Simulation summary

| crystal | symmetry | theory | remark | mixing enthalpy with respect to C2/m K2PdO3 and C2/m K2PdS3 [meV per atom] |
|---|---|---|---|---|
| monoclinic K4O3Pd2S3 | No. 8 | BLYP | doubtful: it includes the strain energy of another functional's geometry | 68.62 |